DFT results

[r2SCAN] La6Sn3O2 (lanthanum tin oxide) (space group #139), (001) surface (remark: on (001), next to La and Sn): dissociative adsorption barrier of gas-phase N2 (r2SCAN) = 0.76 eV, r2SCAN dissociative adsorption energy of N2 (adjacent fragments) = -1.36 eV
[r2SCAN] Ca-Zn-Ga compound CaZn2Ga (space group #62), (001) surface (remark: on (001), next to Ca, Ga and Zn): dissociative adsorption barrier of gas-phase N2 (r2SCAN) = 1.18 eV, dissociation barrier of adsorbed N2 (r2SCAN) = 1.46 eV, transition-state energy E_TS for dissociative adsorption of N2 (r²SCAN) = 1.179 eV, r2SCAN dissociative adsorption energy of N2 (adjacent fragments) = 0.42 eV
[r2SCAN] CsCl-type FeV(110) (remark: on (110), nearest to Fe): dissociative adsorption barrier of gas-phase N2 (r2SCAN) = 0.05 eV
[r2SCAN] NbGaGe (niobium gallium germanide) (space group #63), (131) surface (remark: on (131), next to Ge and Nb): dissociative adsorption barrier of gas-phase N2 (r2SCAN) = 1.10 eV, dissociation barrier of adsorbed N2 (r2SCAN) = 1.98 eV, transition-state energy E_TS for dissociative adsorption of N2 (r²SCAN) = 1.100 eV
[r2SCAN] antiperovskite InTm3N(100) (remark: on the Tm2N side of (100), with the saddle 2.31 eV below the gas): dissociative adsorption barrier of gas-phase N2 (r2SCAN) = 0.00 eV
[r2SCAN] Cu-Al compound Cu11Al9 (space group #10), (010) surface (remark: on the CuAl side of (010), next to Al): dissociative adsorption barrier of gas-phase N2 (r2SCAN) = 0.82 eV
[r2SCAN] Ta3B2 (tantalum boride) (space group #127), (201) surface (remark: on (201), with the saddle 1.11 eV below the gas): dissociative adsorption barrier of gas-phase N2 (r2SCAN) = 0.00 eV
[r2SCAN] Ti2GaGe3 (titanium gallium germanide) (space group #38), (001) surface (remark: on the first side of (001), next to Ge and Ti): dissociative adsorption barrier of gas-phase N2 (r2SCAN) = 1.37 eV
[r2SCAN] Cu-Al compound Cu4Al3 (space group #148), (14-50) surface (remark: on (14−50), nearest to Al): dissociative adsorption barrier of gas-phase N2 (r2SCAN) = 1.52 eV, transition-state energy E_TS for dissociative adsorption of N2 (r²SCAN) = 1.452 eV
[r2SCAN] Fe-Ga compound Fe13Ga3 (space group #221), (110) surface (remark: on the Fe7Ga side of (110), next to Fe): dissociative adsorption barrier of gas-phase N2 (r2SCAN) = 0.38 eV, dissociation barrier of adsorbed N2 (r2SCAN) = 1.40 eV, transition-state energy E_TS for dissociative adsorption of N2 (r²SCAN) = 0.378 eV
[r2SCAN] Mn-Fe-Ga compound MnFeGa2 (space group #139), (112) surface (remark: on (112), next to Fe, Ga and Mn): dissociative adsorption barrier of gas-phase N2 (r2SCAN) = 2.60 eV, dissociation barrier of adsorbed N2 (r2SCAN) = 2.89 eV, transition-state energy E_TS for dissociative adsorption of N2 (r²SCAN) = 2.596 eV, r2SCAN dissociative adsorption energy of N2 (adjacent fragments) = 1.12 eV
[r2SCAN] Nb-Pd-Ga compound Nb6PdGa (space group #200), (111) surface (remark: on (111), with the saddle 1.97 eV below the gas): dissociative adsorption barrier of gas-phase N2 (r2SCAN) = 0.00 eV
[r2SCAN] Ru4AlGe3 (space group P4/mmm), (001) surface (remark: on (001), next to Ge and Ru): dissociative adsorption barrier of gas-phase N2 (r2SCAN) = 2.84 eV, r2SCAN dissociative adsorption energy of N2 (adjacent fragments) = 2.38 eV, transition-state energy E_TS for dissociative adsorption of N2 (r²SCAN) = 2.839 eV
[r2SCAN] Cr3MnAl2 (space group P4mm), (110) surface (remark: on (110), next to Al, Cr and Mn): dissociative adsorption barrier of gas-phase N2 (r2SCAN) = 0.79 eV, dissociation barrier of adsorbed N2 (r2SCAN) = 1.21 eV, transition-state energy E_TS for dissociative adsorption of N2 (r²SCAN) = 0.792 eV, r2SCAN dissociative adsorption energy of N2 (adjacent fragments) = -2.00 eV
[r2SCAN] Co-Nb-Ga compound Co2NbGa (space group #123), (111) surface (remark: on (111), next to Co, Ga and Nb): dissociative adsorption barrier of gas-phase N2 (r2SCAN) = 0.32 eV, dissociation barrier of adsorbed N2 (r2SCAN) = 1.00 eV, transition-state energy E_TS for dissociative adsorption of N2 (r²SCAN) = 0.323 eV, r2SCAN dissociative adsorption energy of N2 (adjacent fragments) = -1.21 eV
[r2SCAN] bcc Fe(100) (space group #229) (remark: on (100)): dissociative adsorption barrier of gas-phase N2 (r2SCAN) = 0.67 eV, dissociation barrier of adsorbed N2 (r2SCAN) = 1.35 eV, transition-state energy E_TS for dissociative adsorption of N2 (r²SCAN) = 0.675 eV, r2SCAN dissociative adsorption energy of N2 (adjacent fragments) = -2.08 eV
[r2SCAN] Dy-Fe-Al compound DyFe2Al (space group #164), (10-10) surface (remark: on (10−10), nearest to Fe): dissociative adsorption barrier of gas-phase N2 (r2SCAN) = 0.06 eV
[r2SCAN] Heusler AlHfCu2(110) (space group #225) (remark: on (110)): dissociative adsorption barrier of gas-phase N2 (r2SCAN) = 0.00 eV
[r2SCAN] Sc-Sn compound Sc5Sn (space group #65), (010) surface (remark: on the Sc side of (010), with the saddle 4.07 eV below the gas): dissociative adsorption barrier of gas-phase N2 (r2SCAN) = 0.00 eV